DFT results

orthorhombic CoPd2 in Immm, #71, ↑↑↓↓ spin order / PBEsol / density of states within about 0.4 eV of the Fermi level: 1.286 states/eV per atom / largest spin moment on one atom: 1.990 μB
Ti3Al7 in C2/m, -2.4% biaxial strain in the (001) plane / r2SCAN / lattice constant a: 14.13 Å / lattice constant b: 3.801 Å / lattice constant c: 5.699 Å / density: 3.652 g/cm³ / mean distance to the nearest neighbour: 2.683 Å / shortest distance from Ti to its first shell of neighbours: 2.670 Å
rhombohedral Al2NiRu4W in R-3m, #166 / SevenNet-l3i5 (machine-learned potential) / elastic constant C44: 52.35 GPa / Poisson's ratio (Hill average): 0.371 / longitudinal speed of sound in a polycrystal: 5.455 km/s / transverse speed of sound in a polycrystal: 2.467 km/s / elastic Debye temperature: 346.1 K
tetradymite-type Bi2SeTe2 in R-3m, #166, +0.75% uniaxial deformation along [1-100] / GFN1-xTB (tight binding) / energy relative to the unstrained cell: 0.166 meV/atom / uniaxial stress, positive in tension: 0.247 GPa
trigonal NbS7TeW3 in P3m1, #156 / GFN1-xTB (tight binding) / elastic constant C33: 110.6 GPa / elastic constant C44: 4.12 GPa / Poisson's ratio (Hill average): 0.319
LiNbO3-type O3TiZn in R3c, #161, +3.6% axial strain along [0001] at fixed cross-section / HSE06+BSE / binding energy of the lowest direct exciton: 0.547 eV / energy of the lowest bright exciton: 4.237 eV / refractive index at 589 nm with excitons: 2.404
orthorhombic BrCN in Pmmn, #59 / rev-vdW-DF2 / mean electron effective mass: 0.71 m_e
Te2O2SeS in Pm, +1% biaxial strain in the (001) plane / rev-vdW-DF2 (remark: doubtful: it relaxed to a cell whose proportions differ from the given one's by over 8%) / volume: 19 Å³/atom
hexagonal CGaMo2 in P-6m2, #187 / RPA@r²SCAN / formation energy: -0.1 eV/atom
Co2AuCu2In in P3m1 / MS-B86bl / net magnetic moment: 0.5 μB/atom
monoclinic Pt2Se6Zr in C2/m, #12 / r²SCAN+D3(BJ) / density: 7.553 g/cm³ / mean distance to the nearest neighbour: 2.535 Å / lattice constant a: 12.33 Å / lattice constant b: 3.726 Å / lattice constant c: 10.29 Å / β of the conventional cell: 117.2 °
TaNb2MoS8 in P-6m2, +3% uniaxial strain along [1-100] / r²SCAN+D3(BJ) / mean transverse strain: -0.609 %
orthorhombic Ga2Na2SeTe3 in Fmm2, #42, using the In2Ga2SeTe3 cell parameters / HSE06 / theoretical smallest direct gap: 1.432 eV
YLuIn2O6 in P-3m1 / HLE16 / hole mass (harmonic mean over directions): 1.455 m_e
orthorhombic GaIrLaSi in Cmcm, #63 / PBEsol / volume: 20 Å³/atom
NbSeBr2 in C2 / HSE06+D3 / mean distance from the Se site to its 2 nearest neighbours: 2.627 Å